Calculated properties

Within r²SCAN+D3(BJ), a two-dimensional (2D) nanosheet of γ-InSe (3 ML) is found to have a VBM depth below vacuum of 5.76 eV.